First-principles data

* α-cristobalite SiO2(101) with 4.9 Q3 silanols per nm², etch step (*O)2(*S)SiF + HF(g) → (*O)(*S)SiF2 + *OH (HF breaking the Si-O back bond; S in place of one of the site's O neighbours), 1.63 nm² cell: rev-vdW-DF2//r2SCAN+rVV10 (remark: r2SCAN+rVV10 missed its lab check on barriers) intrinsic barrier from the adsorbed state 1.60 eV, transition-state energy relative to the separated reactants 0.93 eV, barrier height for the reverse reaction 0.79 eV